Crystal  Space group  System  Theory  Remark  Result
adlayer of RuCp on Ru(10-11)  -  0.93 nm² surface supercell  RPBE//rev-vdW-DF2  not checked against measurements  mean energy of formation per adsorbate from Ru(s), CH₄(g) and H₂(g) at 1.1 per nm² 5.54 eV; mean energy of formation per adsorbate from Ru(s), CH₄(g) and H₂(g) at 2.2 per nm² 5.71 eV; mean energy of formation per adsorbate from Ru(s), CH₄(g) and H₂(g) at 3.2 per nm² 5.97 eV; mean energy of formation per adsorbate from Ru(s), CH₄(g) and H₂(g) at 4.3 per nm² 6.86 eV
B3 AlAs  -  As vacancy (V_As), lowest formation energy configuration for each q  r2SCAN  not checked against measurements  triply degenerate eigenvalue of the elastic dipole tensor (q = +1, EF = Ev, > 0 for dilatation of the crystal) -5.2 eV
SH adsorbed on hydroxylated α-cristobalite SiO₂(101) with 4.9 single Si–OH groups per nm²  -  coverage 0.61 × 10¹⁴ cm⁻², molecular state  ωB97M-V//r2SCAN+rVV10  the same calculation in r2SCAN+rVV10 missed its lab check  adsorption energy E_ads (negative = exothermic) -0.26 eV
amorphous InGaZnO₄ quenched at 270 K/ps  -  In atom (bonded to 5 O; to 6 O without the defect; 2.32 Å from the defect) at an O vacancy (charge 0; the missing O was bonded to 1 In and 2 Ga; nearest metals Ga at 1.4 Å, Ga at 1.5 Å, In at 2.3 Å, In at 3.3 Å and In at 3.7 Å)  HSE06 on r2SCAN geometries  such values missed their lab check, which had only other elements; a learned potential made the glass; includes a lasting rearrangement of the glass; the sign means little, as η is near 1  C_Q(¹¹⁵In) 134 MHz
CH₃CH(CH₃)NCHCHO* + O* → CH₃CH(CH₃)NCHCO* + OH* step on the (111) surface of Ni  -  -  rev-vdW-DF2  this method missed its lab check  activation energy Ea (reference: reactants adsorbed separately) 1.16 eV
adsorbed atomic Cl on Si-terminated NiSi₂(111)  -  -  r2SCAN+rVV10//rev-vdW-DF2  the same calculation in rev-vdW-DF2 missed its lab check on binding energies  harmonic free energy of adsorption at 10 Pa and 200 °C -2.70 eV; harmonic free energy of adsorption at 10 Pa and 300 °C -2.50 eV; harmonic free energy of adsorption at 10 Pa and 400 °C -2.30 eV
Zn/Hf co-substituted wurtzite GaN with cation-site fractions of 16.7% Zn and 16.7% Hf  -  (0001) film, +2% biaxial strain, one Ga₃₂Zn₈Hf₈N₄₈ SQS  LDA  the same calculation in r2SCAN+rVV10 missed its lab check  basal-plane high-frequency permittivity ε∞,11, 3 ∥ c 6.46; ε∞,∥ 6.63
(0001) surface of β-Si₃N₄ bearing 6.0 NH₂ and 6.0 NH per square nanometer  -  band of the scissor of NH2 bonded to Hf and Si (mixed with the scissor of NH2 bonded to Hf; 4 modes per cell) at the reacting site after the step N-HfCl3* + NH3 → N-HfCl2(NH2)* + HCl (earlier: HfCl4 binds at N-H and loses Cl as HCl), 1.5 nm² supercell  r2SCAN+rVV10  the product may have lower forms  portion of the band attributable to the stated motion 73 %
Si  Fd-3m  ordered alloy with Sn on 1 of 32 Si sites, neutral Si31Sn cell of symmetry I-43m, in shear on (111) along [11-2], other stresses relaxed  r2SCAN  -  energy increase ΔE relative to the unsheared crystal at 42% shear strain 365.0 meV atom⁻¹
S + La system (two neutral atoms in free space)  -  lowest electronic state found, head-on collision, vs. center-of-mass energy  scalar-relativistic CCSD(T)  not checked against measurements  minimum interatomic separation R_min in a collision at 1 eV 1.802 Å; minimum interatomic separation R_min in a collision at 3 eV 1.745 Å; minimum interatomic separation R_min in a collision at 10 eV 1.612 Å; minimum interatomic separation R_min in a collision at 30 eV 1.410 Å; minimum interatomic separation R_min in a collision at 100 eV 1.128 Å; minimum interatomic separation R_min in a collision at 300 eV 0.842 Å
reaction Al(C2H5)(dmap)* → Al(dmap)* + C2H5* on Al-terminated θ-CuAl2(001)  -  dmap: 1-dimethylamino-2-propoxide  RPBE//rev-vdW-DF2  this method puts whole depositions too far uphill  surface reaction energy ΔE, each adsorbate in its own cell 0.17 eV
threefold-coordinated As with a dangling bond (bonded to one Al, one Ga and one In) near the interface of Al₂O₃ on As-terminated (001) In₀.₅Ga₀.₅As  -  1.0 Å into the In0.5Ga0.5As from interface 2, the lower As-terminated (001) face of In0.5Ga0.5As against Al2O3, total charge 0, reaction: As• + NH3 → As-NH2 + H  HISS  one path at one site in one model; the dangling bond's spin starts on another atom; the bonds that change differ from those named; the released atom ends up bonded, not free; not checked against measurements  Ea,fwd 1.15 eV; reverse reaction barrier 1.54 eV; ΔE_rxn -0.39 eV